Within MACE-MPA-0 (machine-learned potential), a neutral Fe vacancy (VFe) in beta-iron monoboride in Pnma, no. 62 (supercell of 32 atoms, under iron-rich conditions) is found to have an E_f of 1.61 eV.